[GGA-PBEsol] Ba2Au4Zn3Ga (space group P-4m2), +4.5% biaxial strain in the (001) plane (remark: doubtful): energy relative to the unstrained cell = 12.16 meV/atom
[HSEsol] CuGe₂MnSr (space group I4̄m2), uniaxially strained by +3% along [001], zero transverse strain (remark: doubtful): energy relative to the unstrained cell = 6.335 meV/atom, uniaxial stress, positive in tension = 3.341 GPa
[PET-OMat-S (machine-learned potential)] RuPt2NiAl4 (space group Cmmm), +2% biaxial strain in the (010) plane: energy relative to the unstrained cell = 3.280 meV/atom, mean in-plane stress, positive in tension = 1.425 GPa
[r²SCAN] Cl₂NbSe₂, freestanding sheet, +2% in-plane uniaxial strain perpendicular to the shortest lattice vector, other dimensions fixed: energy relative to the unstrained cell = 2.677 meV/atom, uniaxial stress, positive in tension = 1.305 N/m
[TM] Hg₅MgS₂Te₄ (space group P3m1), under biaxial strain of +1.2% in the (0001) plane: energy relative to the unstrained cell = 1.860 meV/atom, mean in-plane stress, positive in tension = 0.808 GPa
[r²SCAN] BiS₃Sc (space group R3c), under biaxial strain of -2% in the (0001) plane: energy relative to the unstrained cell = 6.782 meV/atom, mean in-plane stress, positive in tension = -2.224 GPa
[SevenNet-l3i5 (machine-learned potential)] hcp lutecium, under uniaxial strain of +1.5% in the [112̄0] direction: energy relative to the unstrained cell = 0.748 meV/atom, uniaxial stress, positive in tension = 0.527 GPa
[r²SCAN] AsGa₄NP₂ (space group Cm), under uniaxial strain of -1.5% in the [001] direction: energy relative to the unstrained cell = 2.005 meV/atom, uniaxial stress, positive in tension = -2.347 GPa
[non-SCC DFTB (tight binding)] silicon(IV) oxide (space group Fd3̄m), uniaxially strained by +4.5% along [111], zero transverse strain: energy relative to the unstrained cell = 26.85 meV/atom, uniaxial stress, positive in tension = 11.55 GPa
[MACE-MPA-0 (machine-learned potential)] Ag₃Al₂Co₂ (space group C2/m), under biaxial strain of -2.4% in the (001) plane: energy relative to the unstrained cell = 4.485 meV/atom, mean in-plane stress, positive in tension = -2.066 GPa
[PET-OMat-S (machine-learned potential)] AsHf₂Mg₂Sb (space group Cmcm), under biaxial strain of +1% in the (001) plane: energy relative to the unstrained cell = 2.008 meV/atom, mean in-plane stress, positive in tension = 1.451 GPa
[PET-OMAD-S (machine-learned potential)] Cu₂Ga₄In (space group C2/m), under biaxial strain of -1.5% in the (100) plane: energy relative to the unstrained cell = 1.866 meV/atom, mean in-plane stress, positive in tension = -1.209 GPa
[r²SCAN+rVV10] Se₂Te₄W₃ (space group P6̄m2), under biaxial strain of +2% in the (0001) plane: energy relative to the unstrained cell = 10.48 meV/atom, mean in-plane stress, positive in tension = 3.326 GPa
[GGA-PBEsol] AgPtB (space group P-3m1), -3% uniaxial strain along [11-20], other dimensions held: energy relative to the unstrained cell = 7.361 meV/atom, uniaxial stress, positive in tension = -6.398 GPa
[PET-OMat-S (machine-learned potential)] Ga₂La (space group P6/mmm), under uniaxial strain of -2% in the [11̄00] direction: energy relative to the unstrained cell = 3.488 meV/atom, uniaxial stress, positive in tension = -2.318 GPa
[GGA-PBEsol] Al₄Ba₂Ga₃Ge (space group P4̄m2), under biaxial strain of +3% in the (001) plane (remark: doubtful): energy relative to the unstrained cell = 12.31 meV/atom
[GFN1-xTB (tight binding)] Al₅As₇Ga₃P (space group Pm), under uniaxial strain of -0.8% in the [001] direction: energy relative to the unstrained cell = 0.423 meV/atom, uniaxial stress, positive in tension = -0.761 GPa
[MACE-MPA-0 (machine-learned potential)] CuMnNaSe₂ (space group Cm), under biaxial strain of +0.8% in the (001) plane: energy relative to the unstrained cell = 0.671 meV/atom, mean in-plane stress, positive in tension = 0.620 GPa
[GGA-PBEsol] Fe7Ni (space group Pmmm), +2% biaxial strain in the (100) plane, other dimensions held (remark: doubtful): energy relative to the unstrained cell = 9.047 meV/atom
[EAM (force field)] Ag₂Au₉Cu (space group C2/m), under biaxial strain of -0.75% in the (100) plane: energy relative to the unstrained cell = 1.293 meV/atom, mean in-plane stress, positive in tension = -1.700 GPa
[MACE-MPA-0 (machine-learned potential)] GeMg₂O₆Si (space group Cc), under uniaxial strain of -1.2% in the [001] direction: energy relative to the unstrained cell = 0.926 meV/atom, uniaxial stress, positive in tension = -2.264 GPa
[Stillinger-Weber (force field)] Hg₅S₂Te₃ (space group I4̄m2), +1.12% shear deformation between [001] and [110]: energy relative to the unstrained cell = 0.247 meV/atom, shear stress = 0.234 GPa
[Stillinger-Weber (force field)] HgSe₂Zn (space group Cm), under uniaxial strain of +0.75% in the [112̄0] direction: energy relative to the unstrained cell = 0.312 meV/atom, uniaxial stress, positive in tension = 0.531 GPa
[r²SCAN] ZnGa3 (space group P4/mmm), +1% uniaxial strain along [110] (remark: doubtful): energy relative to the unstrained cell = 0.554 meV/atom
[r²SCAN] CsAs4N3O6 (space group P6/mmm), +3.6% shear strain between [1-100] and [11-20]: energy relative to the unstrained cell = 2.999 meV/atom, shear stress = 1.508 GPa
[PET-MAD-S 1.6+D3(BJ) (machine-learned potential)] pyrochlore bismuth tin oxide (space group Fd3̄m), under uniaxial strain of -2% in the [110] direction: energy relative to the unstrained cell = 3.443 meV/atom, uniaxial stress, positive in tension = -4.116 GPa
[SevenNet-0 (machine-learned potential)] GeHf₂O₈Si (space group I4̄), under biaxial strain of +1% in the (001) plane: energy relative to the unstrained cell = 2.844 meV/atom, mean in-plane stress, positive in tension = 4.420 GPa
[GGA-PBEsol] FeCo7 (space group Fm-3m), -1% biaxial strain in the (001) plane: energy relative to the unstrained cell = 2.157 meV/atom, mean in-plane stress, positive in tension = -3.176 GPa
[MACE-MPA-0 (machine-learned potential)] AlAs₂B₄Sb₃ (space group R3m), under uniaxial strain of +2.25% in the [112̄0] direction: energy relative to the unstrained cell = 2.655 meV/atom, uniaxial stress, positive in tension = 2.091 GPa
[PET-OMAD-S (machine-learned potential)] CGe₂Sn₃ (space group P4̄m2), under uniaxial strain of +0.75% in the [001] direction: energy relative to the unstrained cell = 0.256 meV/atom, uniaxial stress, positive in tension = 0.481 GPa
[GGA-PBEsol] HgCd3Se2Te2 (space group R3m), -3% biaxial strain in the (10-10) plane, other dimensions held: energy relative to the unstrained cell = 19.49 meV/atom, mean in-plane stress, positive in tension = -3.503 GPa
[rev-vdW-DF2] Se₂TeTi (space group Pm), under uniaxial strain of +1.2% in the [100] direction: energy relative to the unstrained cell = 0.867 meV/atom, uniaxial stress, positive in tension = 1.183 GPa